crystal, symmetry, functional, result
tetragonal Sr5Ag3, I4/mcm, DFT-r2SCAN, d_NN(Ag–Ag) 2.84 Å; shortest Sr–Ag bond length 3.36 Å
monoclinic Rb5KI6, C2/m, r²SCAN+rVV10, E_form -1.7 eV atom⁻¹